Calculated properties

1. gaseous SiOFBr, name: bromofluorooxosilicon: G0W0@ωB97X-D3(BJ)//ωB97X-D3(BJ) binding energy of occupied level 7, counted from the highest, with levels of like energy grouped 17.6 eV, binding energy of occupied level 8, counted from the highest, with levels of like energy grouped 19.8 eV
2. the aqueous cleavage of the Si-O bond of Si(CH3)(OH)2-OSiH3 (a cluster model of a low-k organosilicate) by H3PO4, no further explicit waters, etchant at 1 mol/L, direct path with no adduct: ωB97M-V/C-PCM//B3LYP-D4 (remark: this method missed its lab check) G(reactant complex) − G(separated reactants) at 25 °C 8.8 kJ mol⁻¹, Gibbs energy of the transition state relative to the separated reactants (Si-O forming, Si-O breaking and H transfer, 25 °C) 97.1 kJ mol⁻¹, G$_{rel}$ of the product complex (25 °C, reference: infinitely separated reactants) 19.7 kJ mol⁻¹
3. α-cristobalite SiO$_{2}$(101) slab bearing 4.9 single silanols (≡Si-OH) per square nanometer of surface, band of the Hf-O stretch of OH bonded to Hf (mixed with the motion of the slab's own bonds; the highest in wavenumber of 3 such; one mode per cell) at the reacting site before the step Hf-O-H* + TiCl4 → Hf-O-TiCl3* + HCl (earlier: HfCl4 binds at O-H and loses Cl as HCl, then H2O replaces the grafted group's Cl with OH, releasing HCl (three times)), 1.6 nm² cell: rev-vdW-DF2 average bond length for the stretching mode 1.925 angstrom
4. one W atom adsorbed on two Ag monolayers grown pseudomorphically on Ru(0001): PBEsol (remark: not checked against measurements; the adatom is metastable, as it's lower once it enters or rearranges the surface; it may sink or react before it hops; the adatom is partly embedded, or the surface buckles under it; probably depends on the cell's size; the added element's arrangement is assumed) surface exchange barrier 0.599 eV
5. single Pd atom adsorbed on Ta(100): PBEsol (remark: the same calculation in r2SCAN+rVV10 missed its lab check on metal adatoms) adatom binding energy relative to the free atom (negative = bound) -5.695 eV
6. polar orthorhombic hafnium(IV) oxide [Pca2$_{1}$], complex of lanthanum replacing hafnium and tantalum replacing hafnium (La$_{Hf}$–Ta$_{Hf}$), charge -1, spin 1/2, about C1 symmetry, nucleus: Hf with 7 O at 2.04 to 2.24 Å, 3.51 Å from the atom with the most spin: PBEsol on HSE06 geometries (remark: the electron may be partly the host's own) local spin population from Voronoi analysis 0.005 electrons
7. baddeleyite (zirconium(IV) oxide), complex of carbon replacing oxygen and strontium replacing zirconium (C$_{O}$–Sr$_{Zr}$), charge -1, spin 1/2, on the O site with 3 Zr at a mean 2.09 Å, about C1 symmetry, nucleus: Zr with 6 O at 2.04 to 2.32 Å and 1 C at 2.27 Å, 2.27 Å from the atom with the most spin: DD-PBE0 on HSE06 geometries (remark: the sign means little, as η is near 1) quadrupolar coupling constant of ⁹¹Zr 30.0 MHz
8. β-Si3N4(0001) with 6.0 F and 6.0 NH per nm², ligand transfer F* + AlCl(CH3)2 → CH3* + AlFCl(CH3), which hands CH3 to a top Si atom (originally bonded to 3 N and 1 F), 1.50 nm² cell: r2SCAN+rVV10 r(C-Si) at the TS, bond formed 2.15 angstrom, r(Al-F) at the TS, bond formed 1.74 angstrom, Al-C separation at the saddle point (bond broken in the reaction) 2.11 angstrom, F-Si separation at the saddle point (bond broken in the reaction) 1.98 angstrom, lower bound on ν‡, the imaginary frequency at the saddle point 124 cm^-1
9. amorphous phase of LaAlO$_{3}$, reaction Al-O + H2 → Al-H + H-O of one molecule with one Al-O bond, at one 1.78 Å bond picked for a low transition state, with the attacked Al bonded to 4 O, and the leaving O to 3 Al and 1 La at angles of 91°, 92° and 175° to the bond, with the molecule beside it, before it reacts: r2SCAN+rVV10 (remark: a learned potential made the glass) separation between the Al under attack and the departing O 1.78 angstrom, Al–H distance (attacked atom to the molecule's attacking atom) 3.21 angstrom, r(attacking H···transferred H) 0.75 angstrom, leaving O–transferred H separation 2.88 angstrom
10. Ir(111), with a quarter layer of O in fcc hollows (2×2), band of the symmetric C-H stretch of CH2 bonded to C and Ir (one mode per cell) at the reacting site after the step Pt(MeCp)Me3 → C9H15Pt* + H* (Pt(MeCp)Me3 dissociates at a C-H bond of the ring's methyl), 1.0 nm² cell: rev-vdW-DF2 (remark: the product may have lower forms) average bond length for the stretching mode 1.100 angstrom
11. amorphous oxide with a metal composition of In:Ga:Zn = 1:4:1, In atom (neighbours O at 2.04, 2.06, 2.17, 2.22 and 2.57 Å; nearest metal Ga at 3.23 Å; 4.25 Å from the defect) at an O vacancy holding one H (charge 0; as H on metal; the missing O was bonded to 1 In, 1 Ga and 1 Zn; nearest metals In at 1.9 Å, Ga at 1.9 Å, Zn at 2.3 Å, Ga at 3.5 Å and Ga at 3.7 Å): r2SCAN (remark: not checked against measurements; a learned potential made the glass; it may ionize in a larger cell; this method's Ga and In couplings were 30 to 70% too small in two measured radicals; the isotropic part lacks core polarization; this form is never the stable one in HSE06) A$_{iso}$(¹¹⁵In) 945 MHz, smallest-magnitude principal value of the ¹¹⁵In hyperfine tensor 940 MHz, principal value of A(¹¹⁵In) with the second-largest magnitude 943 MHz, principal value of A(¹¹⁵In) with the largest magnitude 953 MHz
12. amorphous oxide with a metal composition of In:Ga:Zn = 3:2:1, O atom (bonded to 1 Ga and 3 Zn; 2.69 Å from the defect) at an O vacancy (charge 0; the missing O was bonded to 1 In, 1 Ga and 2 Zn; nearest metals In at 1.7 Å, Zn at 1.9 Å, Zn at 2.2 Å, Ga at 2.6 Å and In at 3.6 Å): r2SCAN (remark: such values missed their lab check; a learned potential made the glass; includes a lasting rearrangement of the glass) C_Q(¹⁷O) -2.77 MHz, quadrupolar asymmetry 0.35